First-principles data

The substitutional Mg-S pair (both on Cu sites) in copper (Fm-3m, cubic) (108-atom host supercell) was studied in r2SCAN meta-GGA (remark: not checked against measurements; only an order of magnitude, with no vibrational entropy), where its log10 of the equilibrium pairing constant (the pairs' concentration over the product of the lone atoms', all per host atom, in dilute solution at 100 °C) equals 3.6 and its log10 of the equilibrium pairing constant (the pairs' concentration over the product of the lone atoms', all per host atom, in dilute solution at 400 °C) equals 2.5.